Calculated properties

tetragonal SrAuZn2Ga [I4mm], neutral Zn vacancy (V_Zn), 25-atom simulation cell by optB88-vdW -> average DOS within approximately ±0.4 eV of the Fermi level 0.479 states/eV per atom
orthorhombic Ti5MoMn6 [Immm] by PBEsol (remark: without LO-TO splitting) -> ω_max(Γ) 334 1/cm
monoclinic SnGe12Si3 [Pm], neutral Si vacancy (V_Si) (site 1 of 3), 32-atom simulation cell by HSE06 -> computed width of the largest electronic gap close to E_F 0.526 eV, computed energy gap between occupied and unoccupied states 0.526 eV
monoclinic Ag2ZnSiO4 [Pc] by r2SCANh -> computed width of the largest electronic gap close to E_F 1.891 eV, computed energy gap between occupied and unoccupied states 1.891 eV
trigonal RbFeO6I [P312] by HSE06 -> formation enthalpy -0.9 eV per atom
Mg3WRh4 [I4/mmm], (100) surface, 6.5 Å film by r2SCAN+D3(BJ)-ATM -> workfunction 4.4 eV
trigonal In2NP [P3m1] by r2SCAN -> a-axis lattice constant 3.846 angstrom, c-axis length 19.05 angstrom
trigonal Ba3Hf2ZrO9 [P-3m1], N substituting for O (N_O) (next to 1 Hf and 1 Zr), sublattice concentration 1/18 by PBEsol -> substitutional energy 5.4 eV
tetragonal Hf4ZrCN4 [I4mm], O substituting for N (O_N) (site 1 of 4), sublattice concentration 1/20 by r2SCAN -> a-axis lattice constant 3.221 angstrom, c-axis length 22.88 angstrom, mean dopant-site bond length (CN = 6) 2.353 angstrom, lattice volume change on a per-atom basis 0.070 %
tetragonal EuMg2H6 [P4/mmm] by PBEsol -> a-axis lattice constant 3.671 angstrom, c-axis length 7.971 angstrom
NbNi3, (001)-cut slab, thickness ≈ 14 Å, Sn substituted for the outermost Nb by HSE06 -> workfunction 4.6 eV
tetragonal CaYPt2 [P4/mmm], neutral Pt vacancy (V_Pt), vs. pure elements, 32 atoms/cell by PBEsol (remark: doubtful) -> E_form 1.7 eV
cubic MnFe2Ge [F-43m] by PET-OMat-S (machine-learned potential) -> volume 12 Å³ per atom
tetragonal LaHfRh2 [P4/mmm], (110)-oriented surface, thickness t = 6.9 Å by HSE06 -> workfunction 3.2 eV
monoclinic Cu4Al2InGaO8 [C2/m] by RPA@r2SCAN -> formation enthalpy -1.9 eV per atom
monoclinic Hf3Ti2Se10 [C2/m], isolated sheet, 2-layer-thick film by HISS -> computed E_g (direct) 0.992 eV
trigonal Al2Se3 [P3m1], isolated sheet, 1 layer thick by LDA -> formation enthalpy -0.8 eV per atom
monoclinic Pt2GaSi [P21/m], (001)-oriented surface, thickness t = 6.2 Å by WC (remark: doubtful: it includes the strain energy of another functional's geometry) -> specific surface energy 1.5 J m-2
orthorhombic BaMgAg [Pnma], (001)-oriented surface, thickness t = 4.5 Å by PBEsol -> specific surface energy 0.5 J m-2
trigonal Rh2Pt [P-3m1] by optB86b-vdW -> volume 14 Å³ per atom
tetragonal NpAs2 [P4/nmm] by LDA -> average DOS within approximately ±0.4 eV of the Fermi level 1.994 states/eV per atom, near-E_F spin polarization 79.46 %, largest atomic spin magnetic moment 2.860 Bohr magnetons [experiment: ordered moment = 1.45 μB (single crystal, for Np, ferromagnetic phase below 18 K, moments along c, neutron diffraction)]
CrBr2 [P42/mnm], (001) surface, 3.7 Å film by SevenNet-0 (machine-learned potential) -> specific surface energy 0.2 J m-2
MgCdZn4O6, (100)-cut slab, film thickness ca. 13 Å, Miller indices {001} in the underlying tetragonal lattice, Ni substitution at the outermost Zn positions by HSE06 -> largest atomic spin magnetic moment 1.745 Bohr magnetons
MgPb2Sn3Te6 [C2/m] by AM05 (remark: doubtful: it includes the strain energy of another functional's geometry) -> formation enthalpy -0.4 eV per atom